Within PBEsol, InN$_2$Sc (P3m1) is found to have a long-wavelength refractive index (mean over directions) of 2.635.